{"compound": "ordered Ba₀.₂Sr₀.₈O", "space_group": "R3̄m", "method": "HSE06, on the structure from r2SCAN+rVV10, of the electrons alone, at long wavelengths", "HSE06 refractive index": 1.875, "HSE06-calculated refractive-index anisotropy Δn": 0.008}
{"compound": "GdSb₁₇As₆TeS₃₅", "space_group": "P1", "method": "HSE06, on the structure from r2SCAN+rVV10, of the electrons alone, at long wavelengths", "HSE06 refractive index": 3.109, "HSE06-calculated refractive-index anisotropy Δn": 0.714}